DFT results

SnSi11 (space group P3m1), -1.5% biaxial strain in the (0001) plane
functional: DFT-PBEsol
mean density of states in a window of roughly ±0.4 eV centred on EF: 0.090 states/eV per atom
energy relative to the unstrained structure: 6.287 meV/atom
average of the two in-plane principal stresses (tension taken as positive): -3.159 GPa

Ti4CN3 (space group Pmmm), at 6 GPa
functional: DFT-PBEsol
mean density of states in a window of roughly ±0.4 eV centred on EF: 0.349 states/eV per atom

NbTa3O8 (space group C2/m)
functional: DFT-PBEsol
remark: doubtful: the average over energy may be far from the value at the Fermi level itself, and can even change the other way
mean density of states in a window of roughly ±0.4 eV centred on EF: 0.417 states/eV per atom

Cr3O (space group P-31c), +2.4% uniaxial strain along [0001], other dimensions held
functional: DFT-PBE
mean density of states in a window of roughly ±0.4 eV centred on EF: 1.180 states/eV per atom

Hf3Ni2Si3 (space group Cmcm)
functional: PBE+SOC
mean density of states in a window of roughly ±0.4 eV centred on EF: 0.479 states/eV per atom

NaLiVO2 (space group Pm)
functional: rSCAN
mean density of states in a window of roughly ±0.4 eV centred on EF: 0.334 states/eV per atom
highest spin magnetic moment among all atomic sites: 1.969 μB

Zr2SeTe3 (space group P3m1)
functional: r2SCAN+SOC
mean density of states in a window of roughly ±0.4 eV centred on EF: 0.281 states/eV per atom

FeZrN2Cl (space group F222)
functional: DFT-PBEsol
remark: doubtful
mean density of states in a window of roughly ±0.4 eV centred on EF: 0.441 states/eV per atom